Computed values

When Cd2MgS2Se (space group No. 44) is calculated with PBEsol, the electron effective mass is 0.15 m_e.
We ran SCAN on AlO3Si (space group No. 162) (uniaxial [1-100] strain of -2%) and found that its electron effective mass is 2.41 m_e.
We ran PBEsol+D3 on OZn (space group No. 160) and found that its electron effective mass is 0.14 m_e. When OZn (hexagonal, P63mc) is measured, the electron mass is 0.27 m_e (300 K).
When K4O5W (space group No. 79) ((110) biaxial strain, ε_∥ = +2%, ε_⊥ = 0) is calculated with PBEsol+D3(BJ)-ATM, the electron effective mass is 0.73 m_e.
When MgSnF6 (space group Fm-3m) is calculated with r²SCAN, the electron effective mass is 0.63 m_e.
When ordered Al2Se2Te0.5S0.5 (space group No. 25) ((100) plane strained biaxially by +3%) is calculated with r²SCAN, the electron effective mass is 0.28 m_e.
We ran PBEsol on As2CaMgRb2 (space group No. 115) and found that its electron effective mass is 0.15 m_e.
When CaO6V2 (space group No. 12) (uniaxial [010] strain of -1%) is calculated with MS0 (remark: doubtful), the electron effective mass is 6.52 m_e.
When BaO7Si2Zn2 (space group No. 63) is calculated with mTASK, the electron effective mass is 0.47 m_e.
We ran r²SCAN on CsF6Rb2Rh (space group No. 225) (remark: doubtful) and found that its electron effective mass is 1.71 m_e.
We ran r²SCAN on Pb4S4SnTe (space group No. 107) (uniaxial [100] strain of +0.5%) and found that its electron effective mass is 0.22 m_e.
We ran vdW-DF-C09 on alpha-Cl6W (at 1.5 GPa) (remark: doubtful) and found that its electron effective mass is 0.99 m_e.